{"formula": "orthorhombic Ti2Mn2BaO7", "sg": "Imm2, orthorhombic", "xc": "r²SCAN", "Curie Weiss temperature [K]": -421}
{"formula": "ZB indium phosphide", "case": "Si interstitial", "xc": "HSE06", "transition level above valence band (+2/0) [eV]": 1.26, "transition level below conduction band (+2/0) [eV]": 0.16}
{"formula": "CuAu-type In0.5Ga0.5As", "case": "Ga self-interstitial", "xc": "HSE06", "remark": "further charges may be stable", "transition level above valence band (+3/+2) [eV]": 0.02, "transition level below conduction band (+3/+2) [eV]": 0.68, "transition level above valence band (+2/+1) [eV]": 0.08, "transition level below conduction band (+2/+1) [eV]": 0.62, "transition level above valence band (+1/0) [eV]": 0.70, "transition level below conduction band (+1/0) [eV]": 0.00}
{"formula": "CaBi2Ta2O9", "sg": "Cmc21", "case": "W on Ta's site", "xc": "r2SCAN with HSE06 band edges", "transition level above valence band (+1/0) [eV]": 3.42, "transition level below conduction band (+1/0) [eV]": 0.83, "transition level above valence band (0/-1) [eV]": 4.00, "transition level below conduction band (0/-1) [eV]": 0.26}
{"formula": "orthorhombic ReHg2F6", "sg": "Cmmm, orthorhombic", "xc": "r2SCAN+rVV10", "field gradient Vzz (Hg) [×10²¹ V/m²]": -24.3, "field gradient's asymmetry (Hg)": 0.06, "quadrupole coupling size (Hg) [MHz]": 228, "highest NQR line (Hg) [MHz]": 114}
{"formula": "hexagonal Bi2IrHf6", "sg": "P-62m, hexagonal", "xc": "r²SCAN", "quadrupole coupling size (Bi) [MHz]": 52.5, "highest NQR line (Bi) [MHz]": 8.74}
{"formula": "tetragonal VPtO4", "sg": "I41md, tetragonal", "xc": "r²SCAN", "rms displacement at 298 K (Pt, c) [Å]": 0.042, "rms displacement at 298 K (Pt, perpendicular to c) [Å]": 0.045, "rms displacement at 298 K (V, c) [Å]": 0.052, "rms displacement at 298 K (V, perpendicular to c) [Å]": 0.062, "rms displacement at 298 K (O, c) [Å]": 0.058, "rms displacement at 298 K (O, perpendicular to c) [Å]": 0.071}
{"formula": "BiI3", "sg": "P-31m", "case": "Gd on Bi's site, in equilibrium with the phases into which the crystal would decompose", "xc": "r2SCAN+rVV10 with HSE06 band edges", "formation energy with Fermi level at valence band top (charge 0) [eV]": 0.04}
{"formula": "Ca2IrCu", "sg": "Amm2", "case": "193Ir Mössbauer spectrum", "xc": "r²SCAN", "quadrupole splitting (Ir) [mm/s]": 1.66, "field gradient Vzz (Ir) [×10²¹ V/m²]": 10.3, "field gradient's asymmetry (Ir)": 0.55}
{"formula": "akimotoite (magnesium metasilicate)", "sg": "R-3, rhombohedral", "case": "Si-on-Mg antisite, at the chemical potential limit most favorable to the defect", "xc": "r2SCAN with HSE06 band edges", "formation energy with Fermi level at valence band top (charge +1) [eV]": -0.66}
{"formula": "orthorhombic ordered Ba1.5Sr0.5Si", "sg": "Pmc21, orthorhombic", "case": "p-type carriers", "xc": "r2SCAN+SOC", "remark": "The undoped crystal's own electrons and holes change the coefficient by 10 μV/K or more up to 10¹⁹ per cm³ at 600 K and up to 10²⁰ at 900 K, and the second set's often at heavier doping and lower temperature too. Those values, of which some even have their sign reversed, hang on the gap, and on giving electrons and holes the same relaxation time. r2SCAN usually makes a gap too narrow. HSE06 gives these bands a gap of 0.60 eV", "Seebeck coefficient at 900 K (doping 1e+19 per cm³) [μV/K]": 44}
{"formula": "Sr3B6O11F2", "sg": "P21", "case": "O on F's site, site 2a at 0.34 0.44 0.9", "xc": "r2SCAN with HSE06 band edges", "transition level above valence band (0/-1) [eV]": 2.09, "transition level below conduction band (0/-1) [eV]": 5.15}